First-principles data

When Hf1 O4 W1 (#65) ((001) plane strained biaxially by -1.5%) is calculated with r2SCAN, the distance from W to its farthest first-shell neighbor is 2.050 Å and the (001) out-of-plane strain is 1.837 %.
When NbW2Mo (Pmmm) is calculated with PBEsol, the distance from W to its farthest first-shell neighbor is 2.755 Å.
We ran r²SCAN+rVV10 on Mo1 S8 Ta1 W2 (#25) and found that its distance from W to its farthest first-shell neighbor is 2.418 Å.